DFT results

When Zn2SSe (Cm, #8) is calculated with PBEsol, the wavenumber of the lowest-lying optical phonon at the Brillouin zone centre (negative if imaginary) is 59.34 cm⁻¹, the one-third of the trace of the high-frequency dielectric tensor is 6.720 and the orientationally averaged refractive index in the long-wavelength limit is 2.592. When Ag3LuBa2O6 (P4/mmm, #123) is calculated with SevenNet-l3i5 (machine-learned potential), the wavenumber of the lowest-lying optical phonon at the Brillouin zone centre (negative if imaginary) is -91.97 cm⁻¹.